Computed values

Calculations on BaIr5Al5 [#129] with r2SCAN+rVV10 yield a heat of formation of -0.90 eV/atom.
Calculations on Ba4Ru3O10 [Cmce] with DFT (r2SCAN) yield a calculated Eg^dir of 0.47 eV.
Calculations on Rb4Cd2WO2F10 [#6] with hybrid DFT (HSE06) yield a calculated Eg^dir of 4.77 eV and a calculated electronic band gap Eg with SOC included of 4.67 eV.
With DFT (r2SCAN), we obtain for RhSn(0001) [#191] a surface energy of 1.29 J/m^2.
With DFT (r2SCAN), we obtain for BaLa2ZnTe5(213) [#140] a surface energy of 0.42 J/m^2.
With DFT (r2SCAN), we obtain for the (11-1) face of La2Be2O5 (BEL) [#15] a surface energy of 1.17 J/m^2.
With DFT (r2SCAN), we obtain for Pd3Se2 [#155] a heat of formation of -0.31 eV/atom.
With DFT (r2SCAN), we obtain for NiSn2 [Cmce] a density of 8.42 g/cc, an E_hull (compound itself excluded from the hull) of 48 meV per atom, a cohesive energy of 3.82 eV/atom and a total DOS at the Fermi energy of 0.39 per eV per atom.